compound, space group, case, functional, migration barrier for F by vacancies along the easiest path [eV]
PrClF2, "P-3m1, #164", -, "r²SCAN+rVV10 (on a learned potential's structures, which DFT didn't relax again where its forces were small, with any size correction from that potential's own relaxations)", 0.09
NiBa2F6, "I4/mmm, #139", "ion: F, by: vacancy, directions: 1", "r²SCAN+U+rVV10 (on a learned potential's structures, which DFT didn't relax again where its forces were small, with any size correction from that potential's own relaxations)", 0.58